Calculated properties

Task: estimate the r2SCAN result for the platinum silicide Pt<sub>2</sub>Si (I4/mmm, no. 139).
Answer: density 14.99 g/cm³, cohesive energy 6.11 eV/atom and states at Fermi level 0.235 per eV per atom
In the lab, Pt2Si (I4/mmm) shows a density of 15.196 g/cm³ (α, ZrH2 type, at 34 at.% Si, X-ray density).

Task: estimate the r2SCAN result for Ti3N4 (C2/c).
Answer: density 4.48 g/cm³ and cohesive energy 6.36 eV/atom

Q: What does r²SCAN+rVV10 give for rock salt ClCs (Fm-3m, no. 225)?
A: The density is 3.37 g/cm³, the energy above competing phases is 39 meV/atom and the cohesive energy is 3.35 eV/atom.
Experiment gives it a density of 3.23 g/cm³ (halite type, high-temperature phase). Experiment gives ClCs (Pm-3m) a cohesive energy of 3.27 eV per atom.

Task: estimate the r2SCAN result for the praseodymium magnesium germanide PrMgGe (P4/nmm, no. 129).
Answer: density 5.46 g/cm³ and states at Fermi level 0.371 per eV per atom

Task: estimate the r2SCAN result for GdPdAl (P-62m).
Answer: density 7.97 g/cm³, energy above competing phases 8 meV/atom, cohesive energy 4.76 eV/atom and states at Fermi level 0.55 per eV per atom

Q: What does r²SCAN+rVV10 give for the cesium indium zirconium oxide CsInZr<sub>2</sub>O<sub>6</sub> (P-31m, no. 162)?
A: The density is 4.50 g/cm³, the energy above competing phases is 127 meV/atom and the cohesive energy is 6.13 eV/atom.

Q: What does r2SCAN give for Cl<sub>8</sub>N<sub>3</sub>Na<sub>9</sub> (C2/m, no. 12)?
A: The density is 2.13 g/cm³, the energy above competing phases is 27 meV/atom and the cohesive energy is 3.40 eV/atom.

Task: estimate the r2SCAN result for Mn4Al5Sn (P4/nmm).
Answer: density 4.97 g/cm³, energy above competing phases 61 meV/atom, cohesive energy 3.63 eV/atom and states at Fermi level 0.41 per eV per atom